Calculations on the (10-10) surface of SiGe5C6 (P31m) (9.5 Å film) with LDA yield a valence band maximum below the vacuum level of 4.76 eV.
With HSE06, we obtain for InGa3As2Sb2 (P3m1) a calculated electronic band gap of 0.00 eV.
Calculations on a neutral C vacancy (site 1 of 3) in Ti3MoSi2C6 (C2) (36-atom cell, from the pure elements) with GGA-PBEsol yield a defect formation enthalpy ΔH_f of 1.03 eV.
With GGA-PBE, we obtain for the tantalum zinc silicide Ta2ZnSi (Pmmm) a density of states within about 0.4 eV of the Fermi energy of 0.445 states/eV per atom.
Calculations on an isolated sheet of indium iodide InI with GGA-PBE yield a valence band maximum below the vacuum level of 4.88 eV.
With LDA, we obtain for a sheet of SnPtS4 (C2/m) (1 layer) a valence band maximum below the vacuum level of 6.10 eV.
Calculations on the (111) facet of RuAg2 intermetallic (Fm-3m) (3.6 Å slab) with LDA (remark: doubtful: it includes the strain energy of another functional's geometry) yield a surface energy σ of 1.06 J m-2.
Calculations on indium-site tin (6-fold site) in rhombohedral ZnIn2S4 (with 25% tin) with PBE+D3(BJ) (remark: doubtful) yield a total spin moment m_s of the cell of 0.225 μB and a largest atomic spin magnetic moment of 0.056 μB.